Simulation summary

monoclinic Mn6SSe2Te3 (Pm); r2SCAN (remark: not the ground state); highest spin moment of any atom 4.567 μ_B
Mg3NiO4 (Pm-3m), -1.5% uniaxial strain along [110]; r²SCAN+rVV10; highest spin moment of any atom 1.566 μ_B; strain energy 2.133 meV atom⁻¹; uniaxial stress (tension positive) -5.044 GPa
tetragonal Sr2MnSnO6 (I4/m); PBEsol+SOC; highest spin moment of any atom 2.662 μ_B; maximum magnitude of the site-projected orbital moment 0.029 μ_B
tetragonal Cs2IrClBr5 (I4mm); HSE12s; highest spin moment of any atom 0.709 μ_B